First-principles data

r2SCAN+rVV10 run on SrCoAsO6 (P312), (11-20) surface, 7.3 Å film finished: surface energy γ = 0.97 J m⁻²
r2SCAN run on KIrS2 (R-3m), (11-20) surface, 5.6 Å film finished: surface energy γ = 0.96 J m⁻²
HSE06 run on Ti-W-Mo-Al compound TiWMoAl (F-43m, #216), (110) slab, 4.4 Å film (remark: doubtful: it includes the strain energy of another functional's geometry) finished: surface energy γ = 2.34 J m⁻²
HSEsol run on Mg4Ta3MnN8 (magnesium tantalum manganese nitride) (R-3m, #166), neutral magnesium antisite on the tantalum site (Mg_{Ta}), 32-atom cell finished: total magnetic moment per cell = 8.532 Bohr magnetons, largest on-site spin moment = 4.208 Bohr magnetons